First-principles data

With GGA-PBEsol, we obtain for InAg₂Ge (Fm3̄m) a frequency of the lowest Γ-point optical mode (negative values denote imaginary frequencies) of 69.73 1/cm.